Task: estimate the DFT-r2SCAN result for the (100) surface of Pt1 Rh3 (I4/mmm) (slab thickness = 7.6 Å).
Answer: E_surf 2.5 J/m²

Task: estimate the DFT-PBEsol result for the (010) surface of Pd2 Ta1 (Immm) (slab thickness = 3.8 Å).
Answer: E_surf 2.7 J/m²